Calculated properties

According to r2SCAN+rVV10, an Ag-on-Al substitution in tetragonal Al1 Ga1 Sb2 (space group P-4m2) (chemically ordered alloy) has a nearest-neighbor Ag-Sb distance (charge state -1) of 2.66 Å, an off-centre displacement of the Ag atom at charge -1 of 0.02 Å, a nearest-neighbor Ag-Sb distance (charge state -2) of 2.66 Å and an off-centre displacement of the Ag atom at charge -2 of 0.02 Å.